Computed values

The reaction O-H* + HfCp(NMe2)3 → O-Hf(NMe2)3* + CpH (first ligand exchange) on α-cristobalite SiO2(101) surface with a single-silanol density of 4.9 nm⁻² (slab model with a 1.63 nm² lateral cell) was studied in r2SCAN+rVV10 (remark: this method missed its lab check on barriers; a higher saddle may lie on the way), where its energy barrier measured from the adsorbed state equals 0.87 eV and its energy of the transition state above the separated reactants equals -0.22 eV.
The reaction SiH4(g) → SiH3* + H* (dissociative adsorption) at the two atoms of one dimer (bare Si and bare Si) on otherwise H-saturated Si(001)(2×1) (slab model with a 2.36 nm² lateral cell) was studied in r2SCAN+rVV10 (remark: this method missed its lab check on barriers), where its energy barrier measured from the adsorbed state equals 0.20 eV, its energy of the transition state above the separated reactants equals -0.10 eV, its barrier for the reverse reaction equals 2.26 eV and its Ea,overall (largest energy increase from any state to a later one) equals 0.20 eV.